crystal & space group & system & method & density of electronic states g(E) within roughly 0.2 eV on either side of the Fermi level [states/eV per atom] \\
\hline
Mo1 Ti4 & P2$_1$/m & (010) facet, 8.7 Å slab & r2SCAN & 1.316 \\
Nb5Te4 & I4/m & (101) surface, 13.7 Å film & LDA & 0.643 \\